Calculated properties

r2SCAN with semicore states run on amorphous InGaZnO4, O atom (bonded to 2 In, 1 Ga and 1 Zn at 1.96 to 2.37 Å), defect-free, quenched sample 5 (remark: such values missed their lab check; a learned potential made the glass) finished: ¹⁷O quadrupolar coupling constant C_Q = 2.80 MHz